MoCl₅* → MoCl₄* + Cl* on Mo(110) already carrying 10.7 × 10¹⁴ H adatoms/cm², lateral cell area: 1.12 nm²
functional: RPBE//rev-vdW-DF2
remark: the saddle has no imaginary mode on a rigid slab; the layer rearranges into a higher form than its reference, and a lower one may exist
transition-state level on the energy profile, with the gas-phase reactant as zero: -2.40 eV